Calculated properties

## Ir4Sb4SeS3 (space group R3)
revTPSS results
remark: doubtful: it includes the strain energy of another functional's geometry
energy relative to the composition-weighted average of IrSbSe and IrSbS in their P213 forms: 8.277 meV per atom

## Ir₄Sb₄Se₃S (space group R3)
LDA results
remark: doubtful: it includes the strain energy of another functional's geometry
energy relative to the composition-weighted average of IrSbSe and IrSbS in their P213 forms: 8.426 meV per atom